reaction Ru(tmm)(CO)3* + O* → Ru(CO)3* + CH2C(CH2)CH2O* on Ru(10-15), tmm: trimethylenemethane
functional: harmonic transition-state theory on rev-vdW-DF2
remark: this method missed its lab check on barriers; the saddle is only one stage's, and another may be higher; a much lower path may exist; DFT didn't follow the whole path
lg(kf/s⁻¹) at 200 °C, site-normalised, unit coverages: -17.8
lg(kf/s⁻¹) at 300 °C, site-normalised, unit coverages: -12.4
lg(kf/s⁻¹) at 400 °C, site-normalised, unit coverages: -8.7
log10(k_rev/s⁻¹) at 300 °C, per site at unit coverages: -9.6

reaction CH3* → CH2* + H* on Al-terminated θ-CuAl2(001) precovered with 8.2 CH3 per nm², 1.46 nm² cell
functional: harmonic transition-state theory on optB88-vdW//rev-vdW-DF2
remark: the same calculation in rev-vdW-DF2 missed its lab check on clean surfaces' barriers; the surface itself rearranges; the layer rearranges into a higher form than its reference, and a lower one may exist
log10 of the forward rate coefficient in s⁻¹ at 200 °C: -3.8
log10 of the forward rate coefficient in s⁻¹ at 300 °C: -0.8
log10 of the forward rate coefficient in s⁻¹ at 400 °C: 1.3
log10(k_rev/s⁻¹) at 300 °C, per site at unit coverages: -1.6

cyclo[CH(SiCl2)CHCHCHCH](a) → Cp(a) + SiCl2(a) step on a Mo3Si(110) slab with Si termination
functional: harmonic transition-state theory on optB88-vdW//rev-vdW-DF2
remark: the same calculation in rev-vdW-DF2 missed its lab check on barriers; the barrier may be far too high, as the path may not begin at the reactant's lowest pose
log10 of the forward rate coefficient in s⁻¹ at 200 °C: 4.0
log10 of the forward rate coefficient in s⁻¹ at 300 °C: 5.8
log10 of the forward rate coefficient in s⁻¹ at 400 °C: 7.1
log10(k_rev/s⁻¹) at 300 °C, per site at unit coverages: 8.0

elementary step MoO(OH)* + * → MoO2* + H* on Mo(110)
functional: harmonic transition-state theory on r2SCAN+rVV10//rev-vdW-DF2
remark: the same calculation in rev-vdW-DF2 missed its lab check on barriers
log10 of the forward rate coefficient in s⁻¹ at 200 °C: 7.1
log10 of the forward rate coefficient in s⁻¹ at 300 °C: 8.1
log10 of the forward rate coefficient in s⁻¹ at 400 °C: 8.9
log10(k_rev/s⁻¹) at 300 °C, per site at unit coverages: -1.7

reaction H2O* + Cl* → HCl* + OH* on Si-terminated C54-TiSi2(111)
functional: harmonic transition-state theory on optB88-vdW//rev-vdW-DF2
remark: the same calculation in rev-vdW-DF2 missed its lab check on barriers
lg(kf/s⁻¹) at 200 °C, site-normalised, unit coverages: 10.1
lg(kf/s⁻¹) at 300 °C, site-normalised, unit coverages: 10.4
lg(kf/s⁻¹) at 400 °C, site-normalised, unit coverages: 10.6
log10(k_rev/s⁻¹) at 300 °C, per site at unit coverages: 11.4

reaction Ir(Me-amd)(CO)2* → Ir(CH3NC(CH3)NCH2)(CO)2* + H* on Al/Ir-terminated IrAl(110), Me-amd: N,N'-dimethylacetamidinate
functional: harmonic transition-state theory on r2SCAN+rVV10//rev-vdW-DF2
remark: the same calculation in rev-vdW-DF2 missed its lab check on barriers
log10 of the forward rate coefficient in s⁻¹ at 200 °C: 9.2
log10 of the forward rate coefficient in s⁻¹ at 300 °C: 10.0
log10 of the forward rate coefficient in s⁻¹ at 400 °C: 10.6
log10(k_rev/s⁻¹) at 300 °C, per site at unit coverages: 6.2
base-10 logarithm of the reactive sticking coefficient at 300 °C: 0.0

the reaction SiHN(CH3)2* → SiN(CH3)2* + H* on Si-terminated hexagonal MoSi2(10-11)
functional: harmonic transition-state theory on optB88-vdW//rev-vdW-DF2
remark: the same calculation in rev-vdW-DF2 missed its lab check on barriers
log10 of the forward rate coefficient in s⁻¹ at 200 °C: 4.6
log10 of the forward rate coefficient in s⁻¹ at 300 °C: 6.2
log10 of the forward rate coefficient in s⁻¹ at 400 °C: 7.3
log10(k_rev/s⁻¹) at 300 °C, per site at unit coverages: 2.3

decomposition of MoN(PF3)* to Mo(PF3)* + N* on the Mo/N-terminated (001) surface of β-Mo2N
functional: harmonic transition-state theory on RPBE//rev-vdW-DF2
log10 of the forward rate coefficient in s⁻¹ at 200 °C: 1.8
log10 of the forward rate coefficient in s⁻¹ at 300 °C: 3.7
log10 of the forward rate coefficient in s⁻¹ at 400 °C: 5.0
log10(k_rev/s⁻¹) at 300 °C, per site at unit coverages: 4.5

reaction AlH2(Me-amd)* → AlH(Me-amd)* + H* on Al-terminated RuAl(100), Me-amd: N,N'-dimethylacetamidinate
functional: harmonic transition-state theory on r2SCAN+rVV10//rev-vdW-DF2
remark: the same calculation in rev-vdW-DF2 missed its lab check on barriers
log10 of the forward rate coefficient in s⁻¹ at 200 °C: -0.5
log10 of the forward rate coefficient in s⁻¹ at 300 °C: 2.0
log10 of the forward rate coefficient in s⁻¹ at 400 °C: 3.7
log10(k_rev/s⁻¹) at 300 °C, per site at unit coverages: 9.8
base-10 logarithm of the reactive sticking coefficient at 300 °C: 0.0

elementary step HCN* + * → CN* + H* on Co(0001)
functional: harmonic transition-state theory on RPBE//rev-vdW-DF2
log10 of the forward rate coefficient in s⁻¹ at 200 °C: 4.8
log10 of the forward rate coefficient in s⁻¹ at 300 °C: 6.4
log10 of the forward rate coefficient in s⁻¹ at 400 °C: 7.5
log10(k_rev/s⁻¹) at 300 °C, per site at unit coverages: 5.7
base-10 logarithm of the reactive sticking coefficient at 300 °C: -1.9

CH2C(O)CHCHCHC* + O* → CH2C(O)CCHCHC* + OH* on Rh(211)
functional: harmonic transition-state theory on rev-vdW-DF2
remark: this method missed its lab check on barriers
lg(kf/s⁻¹) at 200 °C, site-normalised, unit coverages: 2.3
lg(kf/s⁻¹) at 300 °C, site-normalised, unit coverages: 4.1
lg(kf/s⁻¹) at 400 °C, site-normalised, unit coverages: 5.4
log10(k_rev/s⁻¹) at 300 °C, per site at unit coverages: 0.9

elementary step HCOOH* + * → HCOO* + H* on Ir(211)
functional: harmonic transition-state theory on RPBE//rev-vdW-DF2
log10 of the forward rate coefficient in s⁻¹ at 200 °C: 12.0
log10 of the forward rate coefficient in s⁻¹ at 300 °C: 12.1
log10 of the forward rate coefficient in s⁻¹ at 400 °C: 12.2
log10(k_rev/s⁻¹) at 300 °C, per site at unit coverages: 2.1
base-10 logarithm of the reactive sticking coefficient at 300 °C: -0.7

reaction AlH(CH3)2Cl* + ScCl2* → AlH(CH3)Cl* + Sc(CH3)Cl2* on the Al/Sc-terminated Al3Sc(111) surface
functional: harmonic transition-state theory on RPBE//rev-vdW-DF2
remark: the saddle is only one stage's, and another may be higher; the barrier may be too low, as DFT didn't follow the whole path; DFT didn't follow the whole path
lg(kf/s⁻¹) at 200 °C, site-normalised, unit coverages: 5.1
lg(kf/s⁻¹) at 300 °C, site-normalised, unit coverages: 6.2
lg(kf/s⁻¹) at 400 °C, site-normalised, unit coverages: 7.0
log10(k_rev/s⁻¹) at 300 °C, per site at unit coverages: 6.5

SiF2I* -> SiF2* + I* on δ-Ni2Si(100) with Ni termination, in the b < a < c setting
functional: harmonic transition-state theory on rev-vdW-DF2
remark: this method missed its lab check on barriers; a bond is so stretched that an adsorbate may be little more than its pieces
log10 of the forward rate coefficient in s⁻¹ at 200 °C: 10.2
log10 of the forward rate coefficient in s⁻¹ at 300 °C: 10.7
log10 of the forward rate coefficient in s⁻¹ at 400 °C: 11.0

the reaction Ta(NH)Br* → Ta(HBr)N* on N-terminated ε-TaN(10-11)
functional: harmonic transition-state theory on optB88-vdW//rev-vdW-DF2
remark: the same calculation in rev-vdW-DF2 missed its lab check on barriers
log10 of the forward rate coefficient in s⁻¹ at 200 °C: -15.5
log10 of the forward rate coefficient in s⁻¹ at 300 °C: -10.4
log10 of the forward rate coefficient in s⁻¹ at 400 °C: -6.9
log10 kb(300 °C) in s⁻¹, backward reaction: 8.5

CHNH2* → NH2* + CH* on the Ni/Si-terminated NiSi(010) surface (b < a < c)
functional: harmonic transition-state theory on r2SCAN+rVV10//rev-vdW-DF2
remark: the same calculation in rev-vdW-DF2 missed its lab check on barriers
log10 of the forward rate coefficient in s⁻¹ at 200 °C: 4.0
log10 of the forward rate coefficient in s⁻¹ at 300 °C: 5.7
log10 of the forward rate coefficient in s⁻¹ at 400 °C: 6.9
log10(k_rev/s⁻¹) at 300 °C, per site at unit coverages: -0.8

surface reaction CCCC_ads → CCC_ads + C_ads at the Al/Rh-terminated (110) surface of RhAl
functional: harmonic transition-state theory on RPBE//rev-vdW-DF2
log10 of the forward rate coefficient in s⁻¹ at 200 °C: -11.6
log10 of the forward rate coefficient in s⁻¹ at 300 °C: -7.4
log10 of the forward rate coefficient in s⁻¹ at 400 °C: -4.4
log10(k_rev/s⁻¹) at 300 °C, per site at unit coverages: 7.2